Simulation summary

## the reaction CH3CHCH2N(CH3)CH3* → CH3N(CH3)CH2CHCH2* + H* on Ni/Si-terminated NiSi(010) (axes b < a < c)
r²SCAN+rVV10//rev-vdW-DF2 results
remark: the same calculation in rev-vdW-DF2 missed its lab check
activation barrier from the adsorbed reactant: 1.62 eV